{"formula": "Bi₄Se₄ICl₃", "sg": "Pm, no. 6", "xc": "r2SCAN", "remark": "doubtful: the cell and its end members may not have kept one structure", "energy of mixing from BiSeI and BiSeCl in the Pnma structure [meV/atom]": 9.745}